ReO$_{2}$Br$_{2}$ (I4/mmm, tetragonal) was studied in r2SCAN+rVV10, where its calculated band gap E$_{g}$ equals 0.00 eV.